First-principles data

Calculations on triclinic Ca(H2SO4)2(HSO4)2 [P-1, No. 2] with r2SCAN+rVV10 yield an average QTAIM charge of Ca of 1.71 e, an average QTAIM charge of H of 0.67 e, an average QTAIM charge of S of 4.08 e and an average QTAIM charge of O of -1.38 e. With r2SCAN+rVV10, we obtain for triclinic SrSn4Te6 [P1, No. 1] an average QTAIM charge of Sr of 1.47 e, an average QTAIM charge of Sn of 0.66 e and an average QTAIM charge of Te of -0.69 e. Calculations on orthorhombic Sr2RhIrGe2 [Ibam, No. 72] with r2SCAN+rVV10 yield an average QTAIM charge of Sr of 1.23 e, an average QTAIM charge of Rh of -0.59 e, an average QTAIM charge of Ir of -0.92 e and an average QTAIM charge of Ge of -0.48 e. Calculations on cubic Sc2RuAl [Fm-3m, No. 225] with r2SCAN meta-GGA yield an average QTAIM charge of Sc of 1.46 e, an average QTAIM charge of Ru of -2.11 e and an average QTAIM charge of Al of -0.81 e. Calculations on rhombohedral Ni3C (nickel carbide) [R-3c, No. 167] with r2SCAN meta-GGA yield an average QTAIM charge of Ni of 0.30 e and an average QTAIM charge of C of -0.91 e. Calculations on monoclinic Zn2In2F7 [C2/m, No. 12] with r2SCAN meta-GGA yield an average QTAIM charge of Zn of 1.50 e, an average QTAIM charge of In of 1.28 e and an average QTAIM charge of F of -0.79 e. Calculations on monoclinic Rb2CeAg2Se4 [C2/m, No. 12] with r2SCAN+rVV10 yield an average QTAIM charge of Rb of 0.80 e, an average QTAIM charge of Ag of 0.22 e, an average QTAIM charge of Ce of 1.84 e and an average QTAIM charge of Se of -0.97 e. Calculations on orthorhombic YSc5Al6 [Immm, No. 71] with r2SCAN meta-GGA yield an average QTAIM charge of Y of 1.26 e, an average QTAIM charge of Sc of 1.29 e and an average QTAIM charge of Al of -1.28 e. Calculations on cubic Rb2InNpO6 [Fm-3m, No. 225] with r2SCAN meta-GGA yield an average QTAIM charge of Rb of 0.85 e, an average QTAIM charge of In of 2.00 e, an average QTAIM charge of Np of 2.91 e and an average QTAIM charge of O of -1.10 e. With r2SCAN meta-GGA, we obtain for cubic HfCoIrGa [F-43m, No. 216] an average QTAIM charge of Hf of 1.67 e, an average QTAIM charge of Co of -0.23 e, an average QTAIM charge of Ir of -1.77 e and an average QTAIM charge of Ga of 0.33 e. With r2SCAN+rVV10, we obtain for trigonal NaSrYCl6 [P-31c, No. 163] an average QTAIM charge of Na of 0.90 e, an average QTAIM charge of Sr of 1.63 e, an average QTAIM charge of Y of 2.18 e and an average QTAIM charge of Cl of -0.79 e. Calculations on scheelite-type dysprosium niobate with r2SCAN meta-GGA yield an average QTAIM charge of Dy of 2.27 e, an average QTAIM charge of Nb of 2.79 e and an average QTAIM charge of O of -1.27 e. Calculations on rhombohedral CaVO2 [R-3m, No. 166] with r2SCAN+U yield an average QTAIM charge of Ca of 1.48 e, an average QTAIM charge of V of 1.48 e and an average QTAIM charge of O of -1.48 e. Calculations on tetragonal Ba2Cu3ZnGe4 [P-4m2, No. 115] with r2SCAN meta-GGA yield an average QTAIM charge of Ba of 1.23 e, an average QTAIM charge of Cu of -0.20 e, an average QTAIM charge of Zn of 0.13 e and an average QTAIM charge of Ge of -0.50 e. With r2SCAN+U+rVV10, we obtain for tetragonal Tl2AgMnCl6 [I4/m, No. 87] an average QTAIM charge of Tl of 0.80 e, an average QTAIM charge of Ag of 0.78 e, an average QTAIM charge of Mn of 1.53 e and an average QTAIM charge of Cl of -0.65 e. Calculations on monoclinic Rb3LaF6 [C2/m, No. 12] with r2SCAN meta-GGA yield an average QTAIM charge of Rb of 0.91 e, an average QTAIM charge of La of 2.31 e and an average QTAIM charge of F of -0.84 e. With r2SCAN meta-GGA, we obtain for KNa4H5 [C2/m] an average QTAIM charge of K of 0.75 e, an average QTAIM charge of Na of 0.83 e and an average QTAIM charge of H of -0.82 e. With r2SCAN meta-GGA, we obtain for monoclinic Sr3Ca2Pt2 [C2/c, No. 15] an average QTAIM charge of Sr of 1.14 e, an average QTAIM charge of Ca of 1.04 e and an average QTAIM charge of Pt of -2.75 e. Calculations on triclinic MgNiCo5O12 [P1, No. 1] with r2SCAN+U+rVV10 yield an average QTAIM charge of Mg of 1.77 e, an average QTAIM charge of Ni of 1.53 e, an average QTAIM charge of Co of 1.60 e and an average QTAIM charge of O of -0.94 e. Calculations on Er2Os3Ga10 [P4/mbm] with r2SCAN meta-GGA yield an average QTAIM charge of Er of 1.56 e, an average QTAIM charge of Os of -1.25 e and an average QTAIM charge of Ga of 0.06 e. Calculations on monoclinic La6Sb3AsP2 [C2/m, No. 12] with r2SCAN+rVV10 yield an average QTAIM charge of La of 1.64 e, an average QTAIM charge of Sb of -1.56 e, an average QTAIM charge of As of -1.69 e and an average QTAIM charge of P of -1.75 e. With r2SCAN meta-GGA, we obtain for monoclinic Na3Mg2P5O16 [P2/c, No. 13] an average QTAIM charge of Na of 0.90 e, an average QTAIM charge of Mg of 1.79 e, an average QTAIM charge of P of 3.88 e and an average QTAIM charge of O of -1.60 e. Calculations on triclinic Cu3Co3Te2O16 [P1, No. 1] with r2SCAN+U yield an average QTAIM charge of Cu of 1.42 e, an average QTAIM charge of Co of 1.62 e, an average QTAIM charge of Te of 3.35 e and an average QTAIM charge of O of -0.99 e. With r2SCAN meta-GGA, we obtain for tetragonal Sr2MnPt3Sb4 [P-4m2, No. 115] an average QTAIM charge of Sr of 1.45 e, an average QTAIM charge of Mn of 0.66 e, an average QTAIM charge of Pt of -1.16 e and an average QTAIM charge of Sb of -0.02 e.